## HgGeBi2 in I-42d
HSE06 hybrid DFT results
density of states within about 0.2 eV of the Fermi level: 0.090 states/eV per atom